## Sc3SeS2 (Immm)
PBEsol results
mass density: 4.29 g/cc
signed distance to the hull of all other phases (positive above): 60 meV/atom
N(EF): 0.52 per eV per atom

## Mg2CdTe3 (Imm2)
r²SCAN+rVV10 results
mass density: 4.46 g/cc
signed distance to the hull of all other phases (positive above): 2 meV/atom
cohesive energy Ec: 2.93 eV per atom

## A15 V3Ir (Pm-3n)
r²SCAN results
mass density: 10.65 g/cc
signed distance to the hull of all other phases (positive above): -148 meV/atom
cohesive energy Ec: 5.83 eV per atom
N(EF): 0.44 per eV per atom

## TaOs2 (Cmcm)
r²SCAN results
mass density: 20.22 g/cc
signed distance to the hull of all other phases (positive above): 213 meV/atom
cohesive energy Ec: 8.11 eV per atom
N(EF): 1.02 per eV per atom

## Pr2W3O12 (C2/c)
HSE06 results
mass density: 6.68 g/cc
signed distance to the hull of all other phases (positive above): -23 meV/atom
experiment: density 6870 kg/m³

## RbSF5 (Pnma)
r²SCAN+rVV10 results
mass density: 3.23 g/cc
signed distance to the hull of all other phases (positive above): -37 meV/atom
cohesive energy Ec: 3.37 eV per atom

## Zr5N2 (R-3m)
r²SCAN results
mass density: 6.59 g/cc
signed distance to the hull of all other phases (positive above): 62 meV/atom
cohesive energy Ec: 6.55 eV per atom
N(EF): 0.82 per eV per atom

## α-TiO
r²SCAN results
mass density: 4.95 g/cc
signed distance to the hull of all other phases (positive above): 55 meV/atom
cohesive energy Ec: 6.51 eV per atom
N(EF): 0.12 per eV per atom
experiment: density 4.93 g/cm³ (α, monoclinic, theoretical density); TiO (phase not stated): cohesive energy 1238.8 kJ/mol (enthalpy of atomisation at 298.15 K)

## Pd2AsTe (P21/c)
r²SCAN results
mass density: 8.75 g/cc
signed distance to the hull of all other phases (positive above): 48 meV/atom
cohesive energy Ec: 3.67 eV per atom
N(EF): 0.48 per eV per atom

## pyrite-type AuSb2
r²SCAN results
mass density: 9.58 g/cc
signed distance to the hull of all other phases (positive above): -48 meV/atom
cohesive energy Ec: 2.90 eV per atom
N(EF): 0.42 per eV per atom
experiment: density 9.9 g/cm³ (aurostibnite)

## YAgCr2O8 (I-4)
r²SCAN results
mass density: 4.94 g/cc
signed distance to the hull of all other phases (positive above): 7 meV/atom
cohesive energy Ec: 5.16 eV per atom

## Ti3TlN (Pm-3m)
r²SCAN results
mass density: 8.07 g/cc
signed distance to the hull of all other phases (positive above): 37 meV/atom
cohesive energy Ec: 5.04 eV per atom
N(EF): 0.42 per eV per atom

## cubic Laves phase ScFe2
r²SCAN results
mass density: 5.98 g/cc
signed distance to the hull of all other phases (positive above): -75 meV/atom
cohesive energy Ec: 4.61 eV per atom
N(EF): 0.64 per eV per atom

## Ho2Hf2O7 pyrochlore
r²SCAN results
mass density: 9.40 g/cc
signed distance to the hull of all other phases (positive above): 48 meV/atom

## Li2CuO2 (Immm)
r²SCAN results
mass density: 3.75 g/cc
cohesive energy Ec: 4.10 eV per atom
experiment: density 3.68 g/cm³ (single crystal, X-ray diffraction)

## CaPd2Si (Pnma)
r²SCAN results
mass density: 6.61 g/cc
signed distance to the hull of all other phases (positive above): -27 meV/atom
cohesive energy Ec: 4.58 eV per atom
N(EF): 0.36 per eV per atom